SevenNet-l3i5 (machine-learned potential) gives a neutral oxygen-site vacancy (next to 1 Sn and 3 Zn) in CdZn3Sn2O8 in No. 166 (vs. pure elements, 28 atoms/cell) a formation energy E_f of 2.70 eV.
WC gives neutral antisite cadmium on the tellurium sublattice (next to 4 Cd and 2 Sn) in CdSn4Te5 in No. 139 (vs. pure elements, 50 atoms/cell) (remark: doubtful: it includes the strain energy of another functional's geometry) a formation energy E_f of 1.81 eV.
hybrid DFT (HSE06) gives Ba5SrZn6Ga2 in No. 1 (closely spaced dopants) a density of states N(E) averaged over approximately EF ± 0.4 eV of 0.686 states/eV per atom.
hybrid DFT (HSE06) predicts that a thin (100)-oriented layer of W3Al8 (~13 Å thick ({320} of the parent tetragonal lattice), outermost Al replaced by Co) (remark: doubtful) has a work function φ of 4.42 eV.
DFT (r2SCAN) predicts that a selenium substitutional on phosphorus in Zn2PN3 in No. 36 (1-in-6 replacement) has a substitution energy E_sub of 6.19 eV.
RS-DDH predicts that Ga2TaSbO8 in No. 65 has a calculated largest Eg near the Fermi energy of 3.951 eV and a calculated E_gap (HOMO-LUMO) of 3.951 eV.
DFT (r2SCAN) gives Mg2In5Bi (100) in No. 55 (6.8-Å-thick slab) (remark: doubtful: the cells may differ in a second way, such as a distortion that only some of them made, so their differences needn't come from the stated change) a γ_surf of 0.29 J/m².
PET-MAD-S 1.6 (machine-learned potential) predicts that Y3Cu2Pd2Ga4 in Cm has a modulus of rigidity (Hill average) of 38.65 GPa, a modulus of elasticity (Hill average) of 102.0 GPa, a maximum zone-centre vibrational frequency of the computational cell of 226.6 cm^-1, a mixing enthalpy with respect to Immm Y3Pd4Ga4 and Immm Y3Cu4Ga4 of -4.292 meV/atom, a VRH Poisson's ratio of 0.320 and an isotropic aggregate VP of 4.471 km/s.
DFT (r2SCAN) gives Sb substituting for Ta in AlB2-type TaB2 in P6/mmm (12.5% Sb) a density of states N(E) averaged over approximately EF ± 0.4 eV of 0.316 states/eV per atom.
hybrid DFT (HSE06) gives a neutral boron-site vacancy in LiSr4B3N6 in No. 229 (vs. pure elements, 28 atoms/cell) (remark: doubtful: it includes the strain energy of another functional's geometry) a formation energy E_f of 5.03 eV.
HSE12 gives neutral antisite silicon on the germanium sublattice in Sc3Ni4Ge2Si2 in No. 71 (33-atom supercell) a density of states N(E) averaged over approximately EF ± 0.4 eV of 0.252 states/eV per atom.
DFT (r2SCAN) predicts that a hafnium substitutional on bismuth in SrBi2O6 in No. 162 (1-in-6 replacement) has a total magnetic moment per cell of 1 μB and a maximum spin magnetic moment on a single atom of 0.127 μB.
DFT-PBEsol gives O substituting for P in LaNiP in P63/mmc (1 in 12) a substitution energy E_sub of 0.25 eV.
DFT-PBEsol predicts that a neutral S vacancy (site 1 of 2) in Y6BiAs2S3 in P-1 (36-atom cell, from the pure elements) has a formation energy E_f of 4.48 eV.
DFT (r2SCAN) predicts that a carbon substitutional on boron in SrCaPt8B2 in No. 191 (C doping level: 16.7%) has a lattice constant a of 5.505 angstrom, a cell length c of 7.506 angstrom, an average distance from the dopant site to its 6 nearest neighbors of 2.151 angstrom and a relative change in volume per atom of -0.213 %.
HISS predicts that ordered In0.5Al0.5S (010) in No. 46 (9.0-Å-thick slab) has a calculated minimum vertical band gap of 3.540 eV.